Simulation summary

Mn–Kr pair (neutral atoms, isolated), lowest electronic state found, unrestricted calculation
functional: scalar-relativistic r2SCAN
net number of unpaired spins at a separation of 2 Å: 5
net number of unpaired spins at a separation of 2.2 Å: 5
net number of unpaired spins at a separation of 2.4 Å: 5
net number of unpaired spins at a separation of 2.6 Å: 5
net number of unpaired spins at a separation of 2.8 Å: 5
net number of unpaired spins at a separation of 3 Å: 5